Simulation summary

MgCd$_{3}$Zn$_{2}$Te$_{5}$Se (Cm) | HSE06 | atomic volume: 31.8 Å3/atom
TlNiGaF6 (P312), neutral Tl interstitial, 27-atom cell | mBEEF | total magnetic moment per cell: 5 Bohr magnetons | maximum spin magnetic moment on a single atom: 1.649 Bohr magnetons
Mo$_{6}$PtNi (P4/mmm), rhenium substituting for molybdenum (ReMo) (next to 8 Mo and 4 Ni), 1 in 24 | PBEsol | average DOS within approximately ±0.4 eV of the Fermi level: 0.841 states/eV per atom
Al$_{3}$InN$_{4}$ (Pm$\bar{3}$m) | r2SCAN | atomic volume: 9.6 Å3/atom
C$_{3}$N (Cmmm), silicon substituting for carbon (SiC) (site 2 of 2), 1 in 24 | r2SCAN0 (remark: doubtful: the k-mesh, or the interpolation on it, may be too coarse) | computed widest band gap in the vicinity of the Fermi level: 0.728 eV | computed electronic gap between occupied and empty levels: 0.728 eV
MoVTe$_{4}$ (Cm) | HSE06+D3(BJ) | computed bandgap energy: 0.00 eV
K$_{2}$TlVSe$_{4}$ (I$\bar{4}$2m) | PET-OMat-S (machine-learned potential) (remark: without LO-TO splitting) | highest-frequency Γ mode without LO–TO splitting: 364 1/cm
Al$_{2}$Ti$_{2}$GeO$_{9}$ (C2/m), hydrogen substituting for oxygen (HO) (site 3 of 7), 1 in 18 | HSE06 | ΔE$_{sub}$: 3.23 eV